InPdY in P-62m by r2SCAN -> shear modulus G 32 GPa, elastic modulus (E) 86 GPa
calcium magnesium pyrophosphate (CaMgP2O7) in P-1 by r2SCAN+U -> shear modulus G 47 GPa, elastic modulus (E) 117 GPa
Pd5GeSb in P63 by r2SCAN+rVV10 -> shear modulus G 34 GPa, elastic modulus (E) 96 GPa
SrCa11O12F12 in P1 by r2SCAN -> shear modulus G 43 GPa, elastic modulus (E) 112 GPa
AlOs in Pm-3m by r2SCAN+rVV10 -> shear modulus G 137 GPa, elastic modulus (E) 350 GPa
Sr2HgZn2P2O14Te2 in P21/c by r2SCAN+rVV10 -> shear modulus G 28 GPa, elastic modulus (E) 74 GPa
SrBrCl in Pnma by r2SCAN -> shear modulus G 17 GPa, elastic modulus (E) 45 GPa
MgY4S2 in Cmcm by r2SCAN+rVV10 -> shear modulus G 35 GPa, elastic modulus (E) 90 GPa
Ga5Pt3Sr2 in Ibam by r2SCAN -> shear modulus G 40 GPa, elastic modulus (E) 106 GPa
α-silver gallium oxide in R-3m by r2SCAN -> shear modulus G 49 GPa, elastic modulus (E) 133 GPa
Hg3La2O6 in R-3c by r2SCAN -> shear modulus G 12 GPa, elastic modulus (E) 33 GPa
ZnHo2Sb4 in P-4m2 by r2SCAN+rVV10 -> shear modulus G 34 GPa, elastic modulus (E) 88 GPa
barium nickel fluoride (BaNiF4) in Cmc21 by r2SCAN+U -> shear modulus G 30 GPa, elastic modulus (E) 79 GPa
Ni4Cu3BiO12 in Im-3 by r2SCAN -> shear modulus G 96 GPa, elastic modulus (E) 251 GPa
Ti3PN in Cmcm by r2SCAN -> shear modulus G 124 GPa, elastic modulus (E) 309 GPa
Hg4Cs3 in Immm by r2SCAN+rVV10 -> shear modulus G 4 GPa, elastic modulus (E) 11 GPa